DFT results

Q: What does DFT-r2SCAN give for Rh4Si3As (space group Pm)?
A: The real permittivity ε′ at 633 nm is 18 and the optical dielectric constant (imaginary part, 633 nm) is 16.

Q: What does DFT-r2SCAN give for Hf5Rh6Au (space group Immm)?
A: The real permittivity ε′ at 633 nm is 3.1 and the optical dielectric constant (imaginary part, 633 nm) is 15.